crystal	theory	remark	result
orthorhombic ZrSi(001) on tetragonal BaS3(101)	r2SCAN+rVV10	this method failed a lab check: work of separation	work of separation (WoS) 1.90 J/m^2
SiO2(101) [P41212] on tetragonal TiAl(101)	r2SCAN+rVV10	this method missed its lab check	static relative permittivity of the film normal to the interface 4.07
cubic TaC(100) on cubic CuAu3(100)	r2SCAN+rVV10	-	work of separation (WoS) 2.22 J/m^2; minimum atom–atom distance between film and substrate 2.00 Å; work function of the film minus that of the substrate -1.39 eV
Nd0.5Zr0.5O1.5N0.17/GaN gate stack	dielectric-dependent PBE0	a learned potential made the glass; 4f levels left out	calculated Eg,ins 4.853 eV
ML SnS supported on TaSe2	r2SCAN+rVV10	-	unrelaxed work of separation W_sep 0.391 J/m^2; interlayer distance 3.078 Å; contact work function 5.595 eV; ΔE_vac on adding the sheet -0.657 eV
interface of In0.75Ga0.25As with AlSb on In0.75Ga0.25As(110)	HSE06 + SOC	-	electron barrier from the first layer into the second layer 0.948 eV; hole barrier from the first layer into the second layer -0.403 eV; calculated bandgap of the first layer 0.421 eV; calculated bandgap of the second layer 0.966 eV
monoclinic Pt3Si(10-1) on trigonal Si3N4(10-10)	r2SCAN+rVV10	-	minimum atom–atom distance between film and substrate 1.73 Å; interface dipole potential step ΔV 0.31 eV
cubic ZnAl2O4(110)/tetragonal Ga2AsP(100) [zincblende (110)]	r2SCAN+rVV10 with HSE06 band edges	-	hole barrier from the film into the substrate -3.28 eV; electron barrier from the substrate into the film 1.00 eV
HfPd3 on diamond(001)	r2SCAN with HSE06 band edges	this method failed its lab check	Schottky barrier Φn 4.34 eV; Schottky barrier Φp 0.96 eV
cubic ScAl3(111)/rhombohedral ZnGeO3(0001) contact	r2SCAN+rVV10 with HSE06 band edges	this method failed a lab check: a barrier's change between two metals on one substrate	Schottky barrier Φn 0.90 eV; Schottky barrier Φp 3.56 eV
W3Co/ZrO2 interface	r2SCAN with HSE06 band edges	a learned potential made the glass; doubtful	Schottky barrier Φp 3.787 eV
orthorhombic Ag3Sn(001)/orthorhombic GeSe(100) contact	r2SCAN+rVV10 with HSE06 band edges	this method failed a lab check: a barrier's change between two metals on one substrate	Schottky barrier Φn 0.62 eV; Schottky barrier Φp 0.71 eV